Computed values

Calculations on Ba2Pd4Bi3As in P-4m2 with r2SCAN+rVV10 yield a colour CIELAB (L*) of 70, a colour CIELAB (a*) of 13, a colour CIELAB (b*) of 14 and a colour CIELAB (C*) of 19. Calculations on HfTiPdAu in P4mm with r²SCAN yield a colour CIELAB (L*) of 76, a colour CIELAB (a*) of 2, a colour CIELAB (b*) of 0.00 and a colour CIELAB (C*) of 2. Calculations on CaCo<sub>2</sub>AsP in I4mm with r²SCAN yield a colour CIELAB (L*) of 74, a colour CIELAB (a*) of -2, a colour CIELAB (b*) of 11 and a colour CIELAB (C*) of 11. With r²SCAN, we obtain for Y<sub>3</sub>Mg<sub>3</sub>CuSn<sub>2</sub> in P-62m a colour CIELAB (L*) of 78, a colour CIELAB (a*) of 0.00, a colour CIELAB (b*) of 3 and a colour CIELAB (C*) of 3.